First-principles data

## Sr3Rh4Ga4 [I-43m, no. 217]
r²SCAN results
wavelength of the dip in R(λ): 480 nm
dip reflectance: 38 %

## Ba3Zn2In3 [Cmcm]
r²SCAN results
wavelength of the dip in R(λ): 580 nm
dip reflectance: 44 %

## Zr4AgC3 [P63/mmc]
r²SCAN results
wavelength of the dip in R(λ): 450 nm
dip reflectance: 40 %

## MgNiAs [R-3m]
r²SCAN results
wavelength of the dip in R(λ): 520 nm
dip reflectance: 31 %

## Ag3TeSe2 [C2/m, no. 12]
r²SCAN+rVV10 results
wavelength of the dip in R(λ): 550 nm
dip reflectance: 29 %

## SrPtGa2 [Cmcm, no. 63]
r²SCAN results
wavelength of the dip in R(λ): 620 nm
dip reflectance: 56 %

## Ni4Ga3Al [R3, no. 146]
r²SCAN results
wavelength of the dip in R(λ): 670 nm
dip reflectance: 49 %

## CaCuGa5 [P4/mmm, no. 123]
r²SCAN results
wavelength of the dip in R(λ): 700 nm
dip reflectance: 71 %

## Hf2RhIr [Cmcm]
r²SCAN results
wavelength of the dip in R(λ): 410 nm
dip reflectance: 40 %

## LaRu2SiP [I4mm, no. 107]
r²SCAN results
wavelength of the dip in R(λ): 690 nm
dip reflectance: 41 %

## Y4Te3Se [R-3m, no. 166]
r²SCAN+rVV10 results
wavelength of the dip in R(λ): 440 nm
dip reflectance: 13 %

## Sc3PS2 [P-3m1, no. 164]
r²SCAN results
wavelength of the dip in R(λ): 610 nm
dip reflectance: 14 %

## Ca2ZnAl [P4/mmm, no. 123]
r²SCAN results
wavelength of the dip in R(λ): 630 nm
dip reflectance: 44 %

## VZn [Cmme, no. 67]
r²SCAN results
wavelength of the dip in R(λ): 600 nm
dip reflectance: 52 %

## YAu4Sb [F-43m, no. 216]
r²SCAN results
wavelength of the dip in R(λ): 690 nm
dip reflectance: 55 %

## TaNbCTe2 [P3m1]
r²SCAN+rVV10 results
wavelength of the dip in R(λ): 600 nm
dip reflectance: 37 %

## La3MgIr2 [Ibam, no. 72]
r²SCAN results
wavelength of the dip in R(λ): 510 nm
dip reflectance: 37 %

## LaPtAu [Pmma, no. 51]
r²SCAN results
wavelength of the dip in R(λ): 510 nm
dip reflectance: 40 %

## BaSrAuGeSi2 [Fmmm, no. 69]
r²SCAN results
wavelength of the dip in R(λ): 670 nm
dip reflectance: 40 %

## La2Ni4GaSb3 [P-4m2, no. 115]
r²SCAN results
wavelength of the dip in R(λ): 690 nm
dip reflectance: 42 %

## HfAuZn2 [Cmcm]
r²SCAN results
wavelength of the dip in R(λ): 430 nm
dip reflectance: 48 %

## Sc6Au2ON [Fm-3m]
r²SCAN results
wavelength of the dip in R(λ): 410 nm
dip reflectance: 22 %

## Ba2CuAl4Si3 [P-4m2]
r²SCAN results
wavelength of the dip in R(λ): 560 nm
dip reflectance: 52 %

## SrIrCu2 [R3m, no. 160]
r²SCAN results
wavelength of the dip in R(λ): 600 nm
dip reflectance: 46 %

## Ca2AuZn3Ge4 [P-4m2]
r²SCAN results
wavelength of the dip in R(λ): 560 nm
dip reflectance: 48 %

## Sr2PtSn2 [C2/m, no. 12]
r²SCAN results
wavelength of the dip in R(λ): 640 nm
dip reflectance: 42 %

## Hg3CdH4 [Immm, no. 71]
r²SCAN+rVV10 results
wavelength of the dip in R(λ): 670 nm
dip reflectance: 31 %

## Y2Au3Ga4Al [P-4m2, no. 115]
r²SCAN results
wavelength of the dip in R(λ): 420 nm
dip reflectance: 48 %

## Sr3Ge5 [P-62m, no. 189]
r²SCAN results
wavelength of the dip in R(λ): 740 nm
dip reflectance: 38 %

## ZrCoCuAl [F-43m, no. 216]
r²SCAN results
wavelength of the dip in R(λ): 400 nm
dip reflectance: 40 %

## Ni3VTe4 [P-43m, no. 215]
r²SCAN results
wavelength of the dip in R(λ): 520 nm
dip reflectance: 34 %

## ScPdZn3 [Pm-3m, no. 221]
r²SCAN results
wavelength of the dip in R(λ): 430 nm
dip reflectance: 36 %